Computed values

Within DFT (r2SCAN), C segregated at the Σ7 (321)[-111] symmetric tilt grain boundary in fcc Ir (most stable site, one solute atom per 0.83 nm²) is found to have a d_min(C-Ir) at the C solute of 1.98 Å, a Bader partial charge of the C impurity atom of -0.58 e and a C solute Voronoi volume of 10.2 Å³.